bare Mo(110) surface, ordered monolayer of the thiol C12H10S (R-SH → RS* + ½ H2, R = biphenyl-4-yl), 3.58 molecules per nm², 1 per cell by rev-vdW-DF2 => mean number of adsorbate–substrate bonds 3 per molecule, bond length ⟨r(S_mol–Mo_surf)⟩ 2.49 Å
epitaxial Ti monolayer with the in-plane lattice constant of its Ta(110) substrate by PBEsol (remark: the added element's arrangement is assumed) => work function 4.09 eV
amorphous In-Ga-Zn-O (In:Ga:Zn = 1:4:1), O atom (bonded to 2 Ga and 1 Zn; 3.37 Å from the defect) at interstitial H (charge +1; as a hydroxyl; nearest metals In at 2.5 Å, In at 2.7 Å, Ga at 3.0 Å, In at 3.2 Å and In at 3.3 Å) by r²SCAN (remark: not checked against measurements; a learned potential made the glass; without the cell's charged background, about 0.2 eV higher per unit of positive charge; with the core hole its sign may differ) => initial-state contribution to the O 1s binding energy shift from the average over O atoms in the defect-free film 0.18 eV, initial-state O 1s core-level binding energy shift relative to the same atom in the defect-free structure 0.02 eV
the gas-phase protolysis CuI + N2H4 → Cu(NH2NH) + HI by ωB97X-D3(BJ) => entropy of reaction at 298 K and 1 bar 4.8 J/(mol K), zero-point energy correction to the reaction enthalpy -17.1 kJ/mol
amorphous In-Ga-Zn-O (In:Ga:Zn = 2:2:1), Ga atom (bonded to 4 O; 3.90 Å from the defect) at interstitial H (charge -1; as a hydroxyl; nearest metals In at 2.6 Å, In at 2.8 Å, In at 2.9 Å, Ga at 3.0 Å and In at 3.1 Å) by LAK on r2SCAN geometries (remark: such values missed their lab check; a learned potential made the glass; the structure isn't a minimum in HSE06; metals trap two of the electrons, and in HSE06 such forms are almost never as stable as charge +1; includes a lasting rearrangement of the glass) => ⁷¹Ga NMR quadrupolar coupling parameter C_Q 15.7 MHz
amorphous In-Ga-Zn-O (In:Ga:Zn = 2:1:2), O atom (neighbours Zn at 1.97 Å (which has 4 O), Zn at 2.03 Å (4 O), In at 2.20 Å (5 O), In at 2.23 Å (6 O); 2.71 Å from the defect) at interstitial H (charge -1; as H on metal; nearest metals In at 1.9 Å, In at 2.0 Å, Zn at 3.1 Å, Zn at 3.3 Å and Zn at 3.5 Å) by r²SCAN (remark: not checked against measurements; a learned potential made the glass; usually not the lowest form at this charge; includes a lasting rearrangement of the glass; without the cell's charged background, about 0.2 eV higher per unit of positive charge; with the core hole its sign may differ) => initial-state contribution to the O 1s binding energy shift from the average over O atoms in the defect-free film -0.21 eV, initial-state O 1s core-level binding energy shift relative to the same atom in the defect-free structure -0.26 eV
(-111)-oriented β-ZrF4 surface, reaction Zr* + 4 F* → Zr vacancy + ZrF4(g) at a top Zr atom (originally bonded to 6 F), 1.80 nm² cell by r2SCAN+rVV10 (remark: not checked against measurements) => energy to desorb the etch product 2.75 eV
c-In2O3, Rh_In center, S6-symmetric In site, neutral, 1e20 defects/cm³ by r2SCAN + T-matrix and Boltzmann transport (remark: this method missed its lab check) => lattice thermal conductivity at 300 K with a boundary scattering length of 20 nm 3.68 W/m-K, lattice thermal conductivity at 300 K with a boundary scattering length of 100 nm 6.17 W/m-K, lattice thermal conductivity at 300 K with a boundary scattering length of 1000 nm 10.4 W/m-K
abstraction reaction RuCl2(CO)3 + SiH3 → RuCl(CO)3 + SiH3Cl in the gas phase by ωB97X-D3(BJ) => Ru–Cl bond distance (reacting bond, first reactant) 2.31 Å, Mayer bond order (MBO) of the reactive Ru–Cl bond in the first reactant 0.95, Ru Hirshfeld charge (first reactant) 0.39 e
interstitial-type H defect near the boundary of non-crystalline HfO2 on non-crystalline In3GaZn2O8, 6.3 Å into the amorphous In3GaZn2O8 from interface 1, bonded to 1 O at charge +1, bonded to 2 In at charge -1 by TASK (remark: one site in one model; one charge is only metastable; the glass itself may hold the carrier; its depth differs with its charge; the same calculation in HSE06 missed its lab check) => (+1/-1) charge transition level above the VBM of amorphous In3GaZn2O8 2.34 eV
Σ13 (510)[001] symmetric tilt grain boundary in rock-salt MgO by PBEsol (remark: not checked against measurements) => excess energy of the grain boundary per unit area 1.601 J/m²
a free-standing (111) film of 2 cation layers cut from cubic (Fm-3m) ZrO2, bare, held to its symmetry by one-shot HSE06 on r2SCAN+rVV10 orbitals and geometries (remark: not checked against measurements; keeps its phase only while its symmetry is held; the k-mesh can miss a band edge) => electron affinity from the bulk CBM, averaged over both surfaces 2.65 eV